Compound	Symmetry	Case	Theory	Remark	Result
RuAl	Pm-3m	Ti-C pair (Ti on Al's site and interstitial C), CsCl type structure, 108-site supercell, 1.98 Å apart, sharing no host neighbours, C beside 1 Al and 4 Ru	PBEsol on rescaled r2SCAN geometries	not checked against measurements	E_b (positive if bound) 0.083 eV
chd* → cyclo[CH2CHCHCHCHCH]* + H* on Ru(0001) at a CH2CHCH2 precoverage of 2.9 nm⁻²	-	1.02 nm² cell, chd: 1,3-cyclohexadiene	r2SCAN+rVV10//rev-vdW-DF2	the same calculation in rev-vdW-DF2 missed its lab check on clean surfaces' barriers; any barrier to entering the layer is left out	E_a,app (from the gas-phase reactant) -1.92 eV
one Si atom on free-standing graphene with a six-atom hole (one ring) whose 6 rim atoms are replaced by O	-	at the transition state for passing through	r2SCAN+rVV10	bonds of the sheet break open	total spin magnetic moment 2 Bohr magnetons
hydrogenated amorphous carbon (a-C:H) with 36% H (modelled as C96H54)	-	reaction C-C + HBr → C-Br + H-C of one molecule with one C-C bond, at one 1.58 Å bond picked as typical, with the attacked C bonded to 2 H and 2 C, and the leaving C to 1 H and 3 C at angles of 101°, 106° and 113° to the bond	transition-state theory on r2SCAN+rVV10	not checked against measurements; the glass is a bond-switching model; the highest of 2 saddles; no tunnelling or back reaction	log10(A/s⁻¹) at 25 °C (ZPE term included in A) 14.0; log10 of the rate constant in s⁻¹ from the pre-reaction complex at 400 °C 0.6; log10 per-bond rate (s⁻¹, equilibrated with 1 bar of gas, 400 °C) -13.1; log10(A/s⁻¹) at 400 °C (ZPE term included in A) 13.2; log10 of the rate constant in s⁻¹ from the pre-reaction complex at 900 °C 5.8; log10 per-bond rate (s⁻¹, equilibrated with 1 bar of gas, 900 °C) -5.2